Calculations on Cu3Zn (Fm-3m) with rSCAN yield a near-Fermi-level density of states (DOS, window half-width ≈ 0.2 eV) of 0.278 states/eV per atom and an average electron speed at the Fermi level of 12.25 10⁵ m/s.
Calculations on ZrBaO3 (I4/mcm) (+1.5% biaxial strain in the (001) plane) with DFT-PBEsol yield a strain energy of 6.063 meV per atom and a direction-averaged in-plane stress σip (positive for tension) of 4.388 GPa.
Calculations on CaLiSeCl (R3m) with DFT-PBEsol yield an ε(0) of 11.2.
With DFT-r2SCAN, we obtain for ZnPd2MgCa (I-4m2) a calculated density of 5.840 g/cc, a mean nearest-neighbor separation of 2.715 angstrom, an a-axis lattice constant of 4.070 angstrom, a lattice parameter c of 11.76 angstrom and a mean distance between the calcium site and the 16 closest atoms of 3.371 angstrom.
Calculations on V2NP (P63/mmc) with DFT-r2SCAN yield a calculated density of 5.592 g/cc, a mean nearest-neighbor separation of 2.135 angstrom, an a-axis lattice constant of 3.040 angstrom, a lattice parameter c of 10.89 angstrom and a mean distance between the phosphorus site and the 6 closest atoms of 2.442 angstrom.
Calculations on TiLa2SrO6 (C2/m) with DFT-HSE06 yield a formation energy per atom of -3.34 eV/atom.
Calculations on Cu3Ge (Pm-3m) with DFT (LDA) yield a near-Fermi-level density of states (DOS, window half-width ≈ 0.2 eV) of 0.306 states/eV per atom, an average electron speed at the Fermi level of 9.953 10⁵ m/s, a Voigt–Reuss–Hill shear modulus of 52.30 GPa, a Hill-averaged Young's modulus of 141.7 GPa, a C11 of 216.3 GPa and a C12 of 135.6 GPa.
With DFT-PBEsol, we obtain for SnHf2 (Cmmm) a mean atomic volume of 21.0 A^3/atom.
Calculations on SnInAg10 (C2/m) (-1.5% biaxial strain in the (001) plane) with DFT-HSE06 yield a near-Fermi-level density of states (DOS, window half-width ≈ 0.4 eV) of 0.240 states/eV per atom and a direction-averaged in-plane stress σip (positive for tension) of -0.454 GPa.
Calculations on Ga4PAsSb2 (Pmm2) (+1.5% uniaxial strain along [010], other dimensions held) with B3PW91 yield a computed direct band gap of 0.975 eV.
Calculations on BiLaNa2Se4 (P2/m) with SOGGA11 (remark: without LO-TO splitting) yield a top zone-centre optical mode of 189 cm⁻¹.
Calculations on ZnHgBeS3 (P3m1) with DFT-PBEsol yield a mean atomic volume of 19.3 A^3/atom.
With DFT-PBEsol, we obtain for PtSrGe3 (I4mm) a near-Fermi-level density of states (DOS, window half-width ≈ 0.2 eV) of 0.324 states/eV per atom.
With rev-vdW-DF2, we obtain for GaInMg2Li2O6 (C2) an average electron effective mass of 0.33 m_e.
With PBEsol on HSE06 bands + spin-orbit coupling, we obtain for RhRbS2 (R-3m) an isotropic average of the electron mobility at room temperature of 127.3 cm² V⁻¹ s⁻¹, a μe in the basal plane at room temperature of 159.8 cm² V⁻¹ s⁻¹ and an electron mobility along the c axis at room temperature of 62.42 cm² V⁻¹ s⁻¹.
Calculations on SrRhGa (P4/nmm) (-1.5% biaxial strain in the (001) plane) with DFT-HSE06 yield a min. optical phonon freq. at Γ (imag. as negative) of 91.99 cm⁻¹.